Simulation summary

| Formula | Symmetry | Case | Theory | Remark | Result |
|---|---|---|---|---|---|
| AlSb | F-43m | Sn on Sb's site, charge -1 | HSE06 | - | on-site force constant of Sn (in any direction) 9.8 eV/Å² |
| reaction CO2* → CO* + O* on Al-terminated RuAl(100) precovered with 16.7 O per nm² | - | 1.07 nm² of surface per periodic cell | RPBE//rev-vdW-DF2 | the layer has a lower arrangement that the search missed; the surface itself rearranges; the layer rearranges into a lower form than its reference; a reactant or product has no intact minimum | energy of the transition state relative to the gas-phase reactant -0.82 eV; energy of the transition state less that on the clean surface, both relative to the gas -0.72 eV |
| the gas-phase dissociation CH2NMe2 → MeN=CH2 + CH3 | - | parent molecule: dimethylaminomethyl radical | CCSD(T)//ωB97X-D3(BJ) | not checked against measurements | bond dissociation energy at 0 K 0.78 eV |
| amorphous HfO2 between Ti3AlC(001) electrodes | - | mean line of the regular C atoms inside the electrode in a stack | PBEsol on r2SCAN geometries | one small model of the interface | standard deviation over atoms of the initial-state C 1s shift 0.03 eV |
| HF adsorbed on hydroxylated hexagonal La2O3(0001), with 10.0 OH per nm² | - | coverage 0.83 per nm², intact | RPBE-D3//r2SCAN+rVV10 | not checked against measurements; one of several forms of this termination; the surface is metastable, as it has a lower form; at best metastable, as a reacted form is lower in r2SCAN+rVV10 | adsorption energy (negative if bound) -0.99 eV |
| one Pd adatom on free-standing monolayer 1H-MoS₂ with a pore made by emptying the three S columns around one ring | - | - | RPBE on r2SCAN+rVV10 geometries | not checked against measurements; assumes that the spin changes freely; leaving the opening costs more | barrier to pass through the sheet from where it lands 2.01 eV |
| vapor-phase ligand metathesis of MoO₂I₂ with AlH(CH₃)₂ giving MoH(O)₂I and Al(CH₃)₂I | - | - | ωB97X-D3(BJ) | - | Mo-I distance (reacting bond in the first reactant) 2.57 Å; Mo-I Mayer bond order (reacting bond in the first reactant) 1.12; Hirshfeld charge on the Mo in the first reactant 0.75 e; Al-H distance (reacting bond in the second reactant) 1.59 Å; Al-H Mayer bond order (reacting bond in the second reactant) 0.94; Hirshfeld charge on the Al in the second reactant 0.55 e |
| rutile-type TiO₂ with 1 Si substituted for Ti per 8 formula units | - | (110) film coherently strained to MoO₂, space group Cm, axes of the ideal rutile cell with a ≤ b | PBEsol on r2SCAN+rVV10 geometries | not checked against measurements; for one orientation of the dopants | mean Born effective charge of O along a -2.57 e; mean Born effective charge of O along b -2.57 e; mean Born effective charge of O along c -3.46 e |
| low-density non-crystalline InGaZnO₄ (mass density 5.24 g/cm³) | - | O atom (neighbours Ga at 1.84 Å (which has 4 O), Ga at 1.84 Å (4 O), In at 2.50 Å (5 O); 2.35 Å from the defect) at interstitial H (charge -1; as H on metal; nearest metals In at 1.8 Å, In at 1.9 Å, Zn at 2.6 Å, Ga at 2.8 Å and In at 3.4 Å) | r2SCAN | such values missed their lab check; a learned potential made the glass; usually not the lowest form at this charge; includes a lasting rearrangement of the glass | quadrupole coupling C_Q of ¹⁷O 5.69 MHz; field-gradient asymmetry η 0.37 |
| P21/c monoclinic Hf₀.₅Zr₀.₅O₂ with cation-site V (12.5%) and anion-site N (6.25%) | - | relaxed lattice parameters and positions (zero stress), one Hf₁₄Zr₁₄V₄O₆₀N₄ SQS, no configurational averaging | HSE06 on r2SCAN+rVV10 geometries | not checked against measurements | energy relative to the polar Pca21 phase -47.4 meV per formula unit |
| unimolecular decomposition LaCl₃(AsH₃)⁻ → Cl⁻ + LaCl₂(AsH₃) in vacuum | - | - | ωB97M-V//ωB97X-D3(BJ) | not checked against measurements | dissociation energy at 0 K 3.00 eV |
| β-Si3N4 | P63/m | interstitial Pt, charge -1, spin 1/2, about C3h symmetry, nucleus: N with 3 Si at 1.73 to 1.74 Å, 5.42 Å from the atom with the most spin, mean of 6 alike | r2SCAN on HSE06 geometries | this charge is never the stable one; in a test radical the isotropic part was over 25% off the all-electron value | isotropic ¹⁴N hyperfine coupling a 1.04 MHz; axial ¹⁴N hyperfine coupling b (A∥ = a + 2b) 0.13 MHz |
| CpH adsorbed on Mo(321) | - | - | rev-vdW-DF2 | this method missed its lab check | adsorption energy (negative if bound) -2.61 eV; formation energy (against CH4(g) and H2(g)) 3.39 eV |
| zincite (ZnO) | - | defect pair of substitutional nitrogen on the oxygen site and substitutional nitrogen on the oxygen site, lowest-energy configuration for each charge state | HSE06 | not checked against measurements | change in formation energy at a hydrostatic volume change of -1.5% (charge +2, Fermi level at the valence band top) 185 meV; change in formation energy at a hydrostatic volume change of +1.5% (charge +2, Fermi level at the valence band top) -200 meV; change in formation energy at -2% biaxial strain in the (001) plane (charge +2, Fermi level at the valence band top) 279 meV; change in formation energy at +2% biaxial strain in the (001) plane (charge +2, Fermi level at the valence band top) -393 meV; change in formation energy at -1% strain under uniaxial stress along [100] in the most favourable orientation (charge +2, Fermi level at the valence band top) 76 meV; change in formation energy at +1% strain under uniaxial stress along [100] in the most favourable orientation (charge +2, Fermi level at the valence band top) -21 meV |
| rearranged amorphous SiO₂ with free OH groups after adsorption of 2.8 HCl/nm² | - | reaction HCl(g) → HCl(surface, split or whole), simulation cell with a 1.45 nm² cross-section parallel to the surface | r2SCAN+rVV10 | not checked against measurements; a rebuilt layer, which a real surface needn't reach; its edge-sharing tetrahedra may be unusually reactive; one patch of a glass that a learned potential made | mean reaction energy (from zero up to this coverage) -1.07 eV; mean reaction energy (from 1.4 per nm² up to this coverage) -0.72 eV |
| hexagonal InN | P6₃mc, no. 186 | 1/3[11̄00](0001) slip, glide set, ε∥ = −2% (biaxial, in the slip plane, tension positive) | r2SCAN | - | slip vector length 2.007 Å |